Task: estimate the r²SCAN molecular dynamics result for one impact of a neutral 25 eV Ar atom on initially bare Si(100), with buckled dimers (p(2×2)), after adding 8.5 F per nm² (incident along the normal, aimed at a point 0.1 Å from the highest Si atom, on a line that passes 0.78 Å from F 1.4 Å above the top and 0.10 Å from Si at the top, slab at 0 K, at the moment of the greatest force on the projectile) (remark: one trajectory, not a mean).
Answer: force experienced by the projectile 24.3 eV/Å, nearest-neighbour projectile–F separation d$_{NN}$ 1.63 Å, depth of the impinging particle referenced to the topmost atom of the host (positive downwards) -2.48 Å and E$_{kin}$ of the projectile 13.63 eV

Task: estimate the r²SCAN molecular dynamics result for one impact of a neutral 5 eV H atom on clean Ru(0001) surface (impacting along the normal, in-plane distances 0.77 Å from the uppermost Ru and 1.30 Å from an Ru 2.0 Å below the top, at 0 K, when the force on the projectile peaks) (remark: one trajectory, not a mean; leaves out the loss to the electrons, which may be larger).
Answer: force experienced by the projectile 24.9 eV/Å, nearest-neighbour projectile–Ru separation d$_{NN}$ 1.11 Å, depth of the impinging particle referenced to the topmost atom of the host (positive downwards) -0.75 Å and E$_{kin}$ of the projectile 2.93 eV